DFT results

Sr3TiGe2O9 (space group P-3m1)
functional: DFT (r2SCAN)
shear modulus G: 130 GPa
E-modulus: 318 GPa
transverse contraction ratio: 0.23
calculated density: 5.88 g cm⁻³
hydrostatic bulk modulus: 193 GPa
A_U: 0.12

CoAsO2Cl (space group P21/m)
functional: r2SCAN+U
number of 2p electrons per oxygen atom in filled states: 5.0
mean energy of the filled oxygen 2p states measured from the valence band edge: -4.02 eV
number of 3p electrons per chlorine atom in filled states: 5.6
mean energy of the filled chlorine 3p states measured from the valence band edge: -2.85 eV

C16H19FO (space group P21)
functional: r2SCAN+rVV10
formation energy: -0.19 eV per atom

K2PdBr4F2 (space group C2/m)
functional: hybrid DFT (HSE06)
computed smallest direct gap: 2.07 eV
computed band gap in the presence of spin-orbit coupling: 1.37 eV

TiNb14In (space group P4/mmm)
functional: DFT (r2SCAN)
closest Nb–Nb contact distance: 2.79 Å
d_NN(Ti–Nb): 2.86 Å
d_NN(Nb–In): 2.95 Å

Mg3BN3 (space group P63/mmc)
functional: r2SCAN shifted to the HSE06 gap
RI at 589 nm (polarization ⊥ c): 1.90
refractive index at 589 nm for light polarized along c: 2.15

La2MgCu3Ge4 (space group P-4m2)
functional: DFT (r2SCAN)
remark: metallic, and in good metals electrons carry most of the heat
B/G: 1.85
longitudinal acoustic velocity: 4.73 km s⁻¹
transverse acoustic velocity: 2.66 km s⁻¹
average elastic wave velocity v_m: 2.95 km s⁻¹
Debye temperature θ_D: 329 K
glass limit of κ_lat: 0.78 W m⁻¹ K⁻¹

AmSI (space group R-3m)
functional: r2SCAN+rVV10
energy above the ground-state hull: 8 meV/atom
E_coh per atom: 4.12 eV per atom
calculated density: 6.86 g cm⁻³
formation enthalpy with spin-orbit coupling: -1.760 eV per atom

Ta4InSiC2 (space group P-6m2)
functional: DFT (r2SCAN)
formation energy: -0.51 eV per atom

U6Fe16Si7 (space group Fm-3m)
functional: DFT (r2SCAN)
formation energy: -0.21 eV per atom

Yb2Cu(SO4)2(TeO3)2 (space group P-1)
functional: DFT (r2SCAN)
computed VBM–CBM gap: 0.17 eV

K2ScPaS4 (space group P2/m)
functional: DFT (r2SCAN)
modulus of the Sc atomic spin moment with SO coupling: 0.21 Bohr magnetons
modulus of the Pa atomic spin moment with SO coupling: 0.98 Bohr magnetons